Simulation summary

Within PBEsol0, Mn<sub>3</sub>Al<sub>3</sub>SiGe<sub>2</sub> (Aem2, no. 39) (remark: doubtful: it includes the strain energy of another functional's geometry) is found to have a total-energy difference E − E(ordered Fmm2) of -2.227 meV/atom. orthorhombic Cs₂RbTaS₂Se₂ (Cmm2, orthorhombic) was studied in HSE06, where its total-energy difference E − E(ordered Fmm2) equals -7.928 meV/atom. Ag2SbGaTe4 (Aem2) was studied in AM05 (remark: doubtful: it includes the strain energy of another functional's geometry), where its total-energy difference E − E(ordered Fmm2) equals 27.75 meV/atom. Ag<sub>2</sub>HgGeSe<sub>2</sub>Te<sub>2</sub> (P1, no. 1) was studied in OFR2 (remark: doubtful: it includes the strain energy of another functional's geometry), where its total-energy difference E − E(ordered Fmm2) equals 34.78 meV/atom.